CdZn4S4Se (I-4m2), (100) surface, 5.8 Å film by HISS => calculated min. direct gap 3.381 eV
Pt2RhMg3 (P-3m1) by r²SCAN => volume 15 Å³/atom
Zn4NiSc (Pmma), tungsten-on-scandium substitution (WSc), 1/4 substitution by r²SCAN+SOC => density of states N(E) averaged over approximately EF ± 0.4 eV 0.415 states/eV per atom
delafossite AgInO2 (R-3m), Rh substituting for Ag, 1 in 7 by HSE06 (remark: doubtful: it includes the strain energy of another functional's geometry) => substitution energy E_sub 0.9 eV